Calculated properties

Pd8Zn2Se (space group P4/mmm, tetragonal), neutral selenium monovacancy, relative to the pure elements, supercell of 44 atoms
functional: DFT-HSE06
remark: doubtful: it includes the strain energy of another functional's geometry
formation energy: 3.05 eV

Zn3Se2Te (space group P3m1, trigonal), neutral hydrogen interstitial, relative to the pure elements, supercell of 48 atoms
functional: DFT-HSE06
remark: doubtful: it includes the strain energy of another functional's geometry
formation energy: 2.46 eV

WIr3 (space group Pm-3m, cubic), neutral iridium monovacancy, 32-atom supercell, W-rich conditions
functional: DFT-PBEsol
formation energy: 2.26 eV

Ba2Ag3ZnAl4 (space group P-4m2, tetragonal), neutral aluminum monovacancy (site 2 of 3), relative to the pure elements, supercell of 40 atoms
functional: DFT-HSE06
remark: doubtful: it includes the strain energy of another functional's geometry
formation energy: 0.68 eV